DFT results

[r2SCAN with semicore states] amorphous In-Ga-Zn oxide (In:Ga:Zn = 4:1:1), Zn atom (bonded to 5 O at 1.94 to 2.19 Å), defect-free, quenched sample 2 (remark: such values missed their lab check; a learned potential made the glass): quadrupole coupling C_Q of ⁶⁷Zn = 31.2 MHz
[HSE06-D3(BJ)//r2SCAN+rVV10] hydrogen-terminated 4H-SiC(0001) with one Si-H bond per top-layer Si atom, etch step (*C)2SiF2 + HF(g) + H2O(g) → (*C)SiF3 + *CH + H2O(g) (HF breaking the Si-C back bond, with H2O as the proton's relay; once the site has reacted with 1 HF), 0.98 nm² cell (remark: not checked against measurements; on the hexagonally stacked one of this polytype's two terraces): co-adsorption energy of both molecules before reaction (negative if bound) = -0.71 eV
[hybrid DFT (HSE06)] Hf2Ni (space group No. 140), r2SCAN structure: mean Fermi velocity = 3.10 ×10⁵ m/s
[DFT (LDA)] a parallel bilayer of MoS2 in AbA BcB stacking, at +4% biaxial strain, sites lettered from the bottom, anions in capitals (remark: not checked against measurements): valence band maximum relative to the vacuum above = -5.412 eV, conduction band minimum relative to the vacuum above = -5.049 eV
[LAK on r2SCAN geometries] Ga2O3 with an amorphous structure, Ga atom (neighbours O at 1.80, 1.82, 1.83 and 1.85 Å; nearest metal Ga at 3.01 Å; 4.52 Å from the defect) at interstitial H (charge 0; as unbonded H; nearest metals Ga at 2.4 Å, Ga at 2.7 Å, Ga at 2.8 Å, Ga at 2.9 Å and Ga at 3.0 Å) (remark: a learned potential made the glass; the isotropic part lacks core polarization; this form is never the stable one in HSE06): isotropic ⁶⁹Ga hyperfine coupling = 13.9 MHz, principal ⁶⁹Ga hyperfine value (smallest in size) = 12.3 MHz, principal ⁶⁹Ga hyperfine value (middle in size) = 12.5 MHz, principal ⁶⁹Ga hyperfine value (largest in size) = 16.9 MHz
[harmonic transition-state theory on rev-vdW-DF2] Al(CH3)2ClF* dissociation to Al(CH3)2Cl* + F* on the IrAl(110) surface exposing both Al and Ir (remark: this method missed its lab check on barriers): log10 of the forward rate constant in s⁻¹ (200 °C) = 2.6, log10 of the forward rate constant in s⁻¹ (300 °C) = 4.5, log10 of the forward rate constant in s⁻¹ (400 °C) = 5.9, log10 of the backward rate constant in s⁻¹ (300 °C, per site at unit coverages) = 6.6
[binary-encounter-Bethe (BEB) theory on Hartree-Fock orbitals with an ωB97M-V threshold] gaseous Ga(hfac), name: (hexafluoroacetylacetonato)gallium (remark: not checked against measurements): total electron-impact ionization cross section at 70 eV = 16.4 Å², total electron-impact ionization cross section at 100 eV = 17.4 Å², total electron-impact ionization cross section at 200 eV = 15.9 Å², total electron-impact ionization cross section at 500 eV = 10.5 Å², total electron-impact ionization cross section at 1000 eV = 6.74 Å²
[ωB97X-D3(BJ)] gaseous TiCl3(OH)⁺, doublet, cation of: trichloro(hydroxo)titanium: Hirshfeld charge on the Ti atom = 0.67 e, least positive Hirshfeld charge on one Cl atom = 0.02 e, most positive Hirshfeld charge on one Cl atom = 0.15 e, Hirshfeld charge on the hydroxo ligand = 0.02 e, Hirshfeld spin population on the Ti atom = -0.02, lowest Hirshfeld spin population on one Cl atom = 0.01
[HSE06 on r2SCAN geometries (VASP)] Ge (space group Fd-3m), Sb on Ge's site at the coherent twin boundary on (111), charge +1, relative to its site in the bulk (remark: not checked against measurements): site energy (1.2 Å from the fault's middle, in hexagonal stacking) = -0.046 eV, site energy (2.1 Å from the fault's middle, in cubic stacking) = -0.023 eV
[r2SCAN + Landauer transport] H at the asymmetric 52.2° grain boundary (3 -4 0)/(2 -11 10) (Σ75) in fcc Cu, lowest arrangement found, 4.17 solute atoms per nm² (remark: this method missed its lab check on pure metals' clean boundaries; the solute changed the boundary's structure; may depend on the cell's size; may not be converged): specific resistance added to the clean boundary's = 0.068 fΩ m², specific resistance = 0.263 fΩ m², mean electron reflection probability = 23.5 %, Landauer conductance per area = 0.8931 ×10¹⁵ S/m²
[one-shot HSE06 on r2SCAN+rVV10 orbitals and geometries] a free-standing (110) film of 12 cation layers cut from cubic (Fm-3m) HfO2, bare, held to its symmetry (remark: not checked against measurements): energy of the crystal that it was cut from relative to the bulk monoclinic (P21/c) phase = 238.1 meV per cation
[DFT-PBEsol] Pca2₁ ZrO2 with 6.25% Gd on cation sites, compensated by vacancies on 1.56% of O sites, (001) film at +3% biaxial strain, one quasi-random Zr30Gd2O63 cell (remark: not checked against measurements): lattice constant a = 5.420 Å, lattice constant b = 5.229 Å, lattice constant c = 5.021 Å